With ωB97M-V/SMD//B3LYP-D4, we obtain for Si–Ge bond oxidation in Si(GeH3)2(OH)-GeH3 (SiGe cluster model) by aqueous H2SO5 (3 additional explicit water molecules, 1 M preassociated etchant, stepwise oxidation) (remark: this method missed its lab check; in ωB97M-V/SMD it lies below a neighboring minimum, so is no barrier from that side) a ΔG_TS1 vs. isolated reactants (Si–O bond making plus 2 H transfers, T = 25 °C) of 63.2 kJ mol⁻¹.
With r2SCAN + transition-state theory, we obtain for H interstitial in an amorphous Sn-Zn mixed oxide (Sn:Zn = 1:1 by moles of metal) (N = 155 atoms, sample 2) (remark: a learned potential made the glass; not checked against measurements) a ratio of proton to deuteron diffusion coefficients at 100 °C of 1.0, a ratio of proton to deuteron diffusion coefficients at 200 °C of 1.1, a ratio of proton to deuteron diffusion coefficients at 300 °C of 1.1 and a ratio of proton to deuteron diffusion coefficients at 400 °C of 1.2.
With r2SCAN meta-GGA, we obtain for carbon interstitial migration in diniobium nitride (P-31m) (resting state C_N plus kicked-out N, rate-limiting saddle of three-dimensional migration, CN = 4 Nb, off-lattice host N) (remark: rough, from a coarse k-mesh) a relaxation volume ΔV_rel of 7.4 Å3.
With PBE0-D3(BJ)//ωB97X-D3(BJ), we obtain for the gas-phase reaction Mn(OH)(C5H7O2) → Mn(OH) + C5H7O2 (acac: acetylacetonato) (remark: not checked against measurements) a dissociation energy at 0 K of 4.34 eV.
With ωB97M-V/SMD//B3LYP-D4, we obtain for the aqueous cleavage of the Si-H bond of Si(SiH3)F2-H (a cluster model of silicon) by HF with H3O⁺ (3 further explicit waters, etchant at 1 mol/L, its parts already together, associative path) (remark: this method missed its lab check) a reactant complex (RC) electronic energy relative to infinitely separated reactants of -27.0 kJ mol⁻¹, an electronic energy of the first saddle point (Si–F bond making with H transfer) relative to the separated-reactant asymptote of -25.3 kJ mol⁻¹, an electronic energy of the adduct intermediate relative to the separated reactants of -37.3 kJ mol⁻¹, an electronic energy of the second transition state (Si–H bond breaking with hydrogen transfer) with respect to the isolated reactants of 12.0 kJ mol⁻¹ and an electronic energy of the post-reactive complex measured from the reactants at infinite separation of -115.3 kJ mol⁻¹.
Calculations on Cl diffusion in bulk hcp Ru with r2SCAN meta-GGA (remark: this method missed its lab check) yield a substitutional chlorine energy relative to the most stable chlorine state there of 0.00 eV, an energy of the Cl_Ru–v_Ru pair above the most favourable Cl configuration there of 1.20 eV and a relative stability of the Cl interstitial/interstitialcy (energy above the lowest-energy Cl state there) of 3.12 eV.
With DD-PBE0 on HSE06 geometries, we obtain for the magnesium vacancy paired with scandium incorporated on the magnesium sublattice in magnesium oxide (Fm-3m) (charge +1, spin 1, about C2v symmetry, nucleus: Mg with 6 O at 2.00 to 2.23 Å, 2.23 Å from the atom with the most spin, mean of 2 alike) (remark: HSE06, which gave the structure, may spread the hole too far; the isotropic part lacks core polarization) an isotropic hyperfine constant a(²⁵Mg) of 2.66 MHz and a ²⁵Mg axial hyperfine parameter b (A∥ = a + 2b) of -0.46 MHz.
With transition-state theory on HSE06-D3(BJ)//r2SCAN+rVV10, we obtain for the etch step (*O)2SiF2 + ClF3(g) → (*O)SiF3 + *OClF2 (ClF3 breaking the Si-O back bond; once the site has reacted with 1 HF) on amorphous SiO2 surface bearing 4.1 OH per square nanometer (reacting Si: initial d(Si-F) = 1.57, 1.58 Å, d(Si-O) = 1.60, 1.61 Å, 1.61 Å bond broken, 1.45 nm² supercell) (remark: r2SCAN+rVV10 missed its lab check on barriers; a higher saddle may lie on the way; a lower path may exist; one patch of a glass that a learned potential made; one site of one small amorphous model; the surface is metastable, as it has a lower form) a log10(r/s⁻¹) for barrier crossing per vacant site from the gas at 1 Torr and 25 °C of -3.7, a log10(r/s⁻¹) for barrier crossing per vacant site from the gas at 1 Torr and 250 °C of -2.0, a log10(r/s⁻¹) for barrier crossing per vacant site from the gas at 1 Torr and 600 °C of -0.9, a log10 of the forward rate constant (s⁻¹) at 25 °C, starting from the adsorbed reactant of 0.8, a log10 of the forward rate constant (s⁻¹) at 250 °C, starting from the adsorbed reactant of 5.5 and a log10 of the forward rate constant (s⁻¹) at 600 °C, starting from the adsorbed reactant of 8.0.
With HSE06-D3(BJ)//r2SCAN+rVV10, we obtain for the reaction O-H* + Ti(OiPr)4 → O-Ti(OiPr)3* + iPrOH (first ligand exchange) on hydroxylated wurtzite ZnO(10-10) with 3.0 terminal OH, 3.0 bridging OH and 3.0 H2O per nm² (1.34 nm² surface cell) (remark: r2SCAN+rVV10 missed its lab check on barriers; the path ends above the lowest product, and the step's own rise may be far lower) an energetic span δE, max(Ej − Ei) with state j after state i, desorption included of 1.43 eV.
Calculations on the reaction between surface-bound SiH4 and one bromine adatom that leaves SiH3 and HBr adsorbed on the Si-terminated (10-11) face of hexagonal MoSi2 with harmonic transition-state theory on optB88-vdW//rev-vdW-DF2 (remark: the same calculation in rev-vdW-DF2 missed its lab check on barriers; the surface itself rearranges) yield a log₁₀(k1/s⁻¹), forward step, per site with θ = 1 for each adsorbed reactant, T = 200 °C of -6.6, a log₁₀(k1/s⁻¹), forward step, per site with θ = 1 for each adsorbed reactant, T = 300 °C of -3.4 and a log₁₀(k1/s⁻¹), forward step, per site with θ = 1 for each adsorbed reactant, T = 400 °C of -1.1.
Calculations on zirconia (P4_2/nmc) (tetragonal structure, uniaxial tension along [110], other stresses relaxed) with RPBE (remark: past the first instability in r2SCAN) yield a true tensile stress σ at ε = 35% of 72.0 GPa, a true tensile stress σ at ε = 37.5% of 73.4 GPa, a true tensile stress σ at ε = 40% of 74.3 GPa, a true tensile stress σ at ε = 41.2% of 73.5 GPa and a true tensile stress σ at ε = 41.9% of 73.9 GPa.
Calculations on solid La(C5Me5)2(C5HMe4) (C5HMe4 has SMILES Cc1c(C)c(C)[cH-]c1C) (molecular solid, space group: P-1, formula units per primitive cell: 4, packing: hypothetical, from the Dy analog) with r2SCAN-D4//rev-vdW-DF2 (remark: the same calculation in rev-vdW-DF2 missed its lab check on differences between like compounds) yield a magnitude of the static lattice energy (vibrations neglected) of 129.1 kJ mol⁻¹, an enthalpy of sublimation at 298 K, estimated as the static sublimation energy minus 2RT of 124.2 kJ mol⁻¹ and a van der Waals (D4) contribution to the static-lattice sublimation energy of 95.4 kJ mol⁻¹.